DFT results

At the PET-OMAD-S+D3(BJ) (machine-learned potential) level, Pt₂ZrS₆ (space group C2/m, monoclinic) (remark: doubtful: it relaxed to a cell whose proportions differ from the given one's by over 8%) shows a bulk modulus K of 56 GPa.

According to DFT-r2SCAN, Al₂Ga₂NP₃ (space group Cm, monoclinic) has a V/N of 17.5 Å3/atom.